Computed values

Compound & Symmetry & System & Functional & Remark & Result \\
\hline
CdHg2Te3 & No. 22 & (1 1 0) face, slab thickness = 7.5 Å & r²SCAN & - & WF 4.63 eV \\
YbHBr & No. 129 & - & r²SCAN & - & bulk modulus B0 23 GPa \\
Ir2HgO6 & No. 162 & Hg_Ir^× center, relative to the pure elements, supercell of 27 atoms & MACE-MPA-0 (machine-learned potential) & - & formation energy 2.68 eV \\
SrIrGe3 & No. 107 & - & GGA-PBEsol & - & mean density of states in a window of roughly ±0.4 eV centred on EF 0.359 states/eV per atom \\
Sc4C2F3 & No. 164 & two-dimensional (2D) nanosheet, 2 monolayers & LDA & - & mean density of states in a window of roughly ±0.2 eV centred on EF 0.333 states/eV per atom \\
Cu2CdGeTe4 & I-42m & Pt substituting for Cu, 1 in 8 & HSE & - & calculated maximum bandgap in the neighbourhood of the Fermi energy 0.224 eV; calculated highest occupied to lowest unoccupied eigenvalue gap 0.000 eV \\
V2Ru2Ga & No. 63 & (0 0 1) face, slab thickness = 8.3 Å & HISS & doubtful: it includes the strain energy of another functional's geometry & surface energy per unit area 2.76 J m-2 \\
Na2LaSbTe3S & Pm & - & HSE & - & arithmetic mean of the Voigt and Reuss shear moduli 14.54 GPa; VRH Young's modulus 36.97 GPa; νH 0.271; speed of sound (longitudinal, polycrystalline) 3.117 km s⁻¹; transverse elastic wave velocity in the polycrystal 1.747 km s⁻¹; Debye temperature ΘD from the average sound velocity 183.4 K \\
YTlSeTe & No. 187 & (11-20) face, slab thickness = 8.4 Å & HSEsol & - & electron affinity 2.80 eV \\
SrMg11Pt & C2/m & La substituting for Sr, 1 in 4 & MACE-MPA-0 (machine-learned potential) & - & ΔE_sub -0.35 eV \\
ScPdNiSi3 & No. 12 & Pt_Pd center, 1 out of 8 & GGA-PBEsol & - & ΔE_sub -0.39 eV \\
ZrPtGa & No. 190 & Hf_Zr center, 1 out of 12 & r2SCAN+SOC & - & mean density of states in a window of roughly ±0.4 eV centred on EF 0.333 states/eV per atom \\
MoRhPt & No. 107 & (1 1 0) face, slab thickness = 3.9 Å & GGA-PBEsol & - & mean density of states in a window of roughly ±0.2 eV centred on EF 1.161 states/eV per atom \\
ZrTi3Se8 & No. 166 & two-dimensional (2D) nanosheet, 1L & r2SCAN+D3(BJ) & - & WF 5.44 eV \\
Ti4FeNi & No. 123 & - & EAM (force field) & - & elastic stiffness constant C44 84.13 GPa; νH 0.362; speed of sound (longitudinal, polycrystalline) 5.564 km s⁻¹; transverse elastic wave velocity in the polycrystal 2.590 km s⁻¹; Debye temperature ΘD from the average sound velocity 350.2 K \\
Hf2TiPd4As4 & No. 6 & Te_As center (next to 2 Hf, 4 Pd and 1 Ti), 1 out of 16 & HSE & - & calculated highest occupied to lowest unoccupied eigenvalue gap 0.000 eV \\